First-principles data

Gd/Sc co-doped ZrO2 (6.25/6.25 cat.%, antipolar o-phase, Pbca) with 3.12% of its O sites vacant for charge balance (σ = 0, single SQS configuration, Zr28Gd2Sc2O62) was studied in r²SCAN (remark: not checked against measurements), where its minimum pseudocubic lattice parameter equals 5.089 Å, its second-longest pseudocubic lattice parameter equals 5.130 Å and its largest pseudocubic lattice parameter equals 5.258 Å.